[r²SCAN+D3(BJ)+SOC] SnPdAuAg [#156]: density of states within about 0.2 eV of the Fermi level = 0.313 states/eV per atom, mean Fermi velocity = 7.423 10⁵ m/s
[PBEsol] W2PtPd3 [Pmm2], (110) surface, 6.8 Å film: density of states within about 0.2 eV of the Fermi level = 0.735 states/eV per atom
[MS-B86bl] TiTaNbIr [F-43m]: density of states within about 0.2 eV of the Fermi level = 0.765 states/eV per atom, mean Fermi velocity = 3.857 10⁵ m/s
[r2SCAN] (110) Ag2ScY3 surface [#123], 10.0 Å film: density of states within about 0.2 eV of the Fermi level = 1.053 states/eV per atom
[PBEsol] (10-10) AlZr6As2 surface [#189], 19.0 Å film: density of states within about 0.2 eV of the Fermi level = 0.784 states/eV per atom
[vdW-DF-C09] ordered Hf0.5Zr0.5Se0.5Te1.5 [#8]: density of states within about 0.2 eV of the Fermi level = 0.199 states/eV per atom
[HSE06] Cu2AgMg, (100)-oriented film, about 10 Å thick ({110} on the underlying tetragonal axes), with Au for the outermost Ag: density of states within about 0.2 eV of the Fermi level = 0.312 states/eV per atom
[PBEsol+SOC] RuNi2Cu2 [R-3m], (11-20) surface, 6.4 Å film: density of states within about 0.2 eV of the Fermi level = 1.139 states/eV per atom, largest spin moment on one atom = 0.381 μB, largest orbital moment on one atom, in size = 0.025 μB
[MS1] Mo2WO8 [#164], nanosheet, 1 layer: density of states within about 0.2 eV of the Fermi level = 0.247 states/eV per atom
[PBEsol] (100) Sn2Al2Sr3 surface [#71], 11.1 Å film: density of states within about 0.2 eV of the Fermi level = 0.815 states/eV per atom
[r2SCAN] (0001) Zn3Ti surface [#194], 4.3 Å film: density of states within about 0.2 eV of the Fermi level = 0.690 states/eV per atom
[r²SCAN+SOC] Pt8In [I4/mmm], (100) surface, 8.4 Å film: density of states within about 0.2 eV of the Fermi level = 1.205 states/eV per atom
[optPBE-vdW] (110) Mo3Nb5 surface [#123], 11.3 Å film: density of states within about 0.2 eV of the Fermi level = 0.975 states/eV per atom
[HSE06] (101) Cu2Pd3V surface [#123], 13.2 Å film: density of states within about 0.2 eV of the Fermi level = 0.465 states/eV per atom
[HSE06] (11-20) Au2MgCa surface [#166], 9.3 Å film: density of states within about 0.2 eV of the Fermi level = 0.368 states/eV per atom
[HSE06] Y2PdGa [Fm-3m], (110) surface, 7.4 Å film: density of states within about 0.2 eV of the Fermi level = 0.534 states/eV per atom